ωB97M-V//r2SCAN+rVV10 with a CCSD(T) cluster correction gives the etch step (*O)2Si(OH)2 + HF(g) + NH3(g) → (*O)2SiF(OH) + H2O(g) + NH3(g) (HF replacing OH, with NH3 as the proton's relay) on α-quartz SiO$_{2}$(0001) with 9.7 geminal OH groups per nm² (cell area 1.44 nm²) (remark: not checked against measurements; a proton is already shared or passed in the adsorbed state) a co-adsorption energy of both molecules before reaction (negative if bound) of -1.06 eV.

r2SCAN + transition-state theory with a kT/h prefactor predicts that a Si dangling bond (backed by two Si and one Ge, a centre of the Pb family) near the interface of SiO$_{2}$/Si$_{0.5}$Ge$_{0.5}$(001) strained to Si (0.9 Å into the Si0.5Ge0.5 from interface 1, total charge 0, reaction: Si-H + H′2 → Si-H′ + HH′) (remark: one path at one site in one model; the same calculation in HSE06 missed its lab check) has an order of magnitude, log10(k/s⁻¹), of the forward rate with zero-point vibrational energy correction at 125 °C of -18.0 and an order of magnitude, log10(k/s⁻¹), of the forward rate with zero-point vibrational energy correction at 400 °C of -5.2.